Computed values

crystal	symmetry	method	result
Th2BaS4	No. 122	DFT-r2SCAN	density ρ 7.10 g/cm^3; energy above the convex hull of competing phases 172 meV atom⁻¹; E_coh 5.81 eV/atom; DOS at the Fermi level 0.78 per eV per atom
Cu2BaO4	No. 88	DFT-PBE	net spin moment 0.0 μB/atom